When AlBiO3 (R3m, rhombohedral) is calculated with r²SCAN, the Vzz at the Bi nucleus is -51.6 ×10²¹ V/m², the Bi-site field-gradient asymmetry parameter is 0.00, the Bi quadrupolar coupling magnitude is 527 MHz, the highest zero-field quadrupole resonance frequency of the Bi nuclei is 87.8 MHz, the Vzz at the Al nucleus is 0.44 ×10²¹ V/m² and the Al-site field-gradient asymmetry parameter is 0.00.
When ZnCa3Si2 (Pnma, orthorhombic) is calculated with r²SCAN, the Vzz at the Zn nucleus is 9.90 ×10²¹ V/m², the Zn-site field-gradient asymmetry parameter is 0.00, the Zn quadrupolar coupling magnitude is 29.2 MHz and the highest zero-field quadrupole resonance frequency of the Zn nuclei is 8.76 MHz.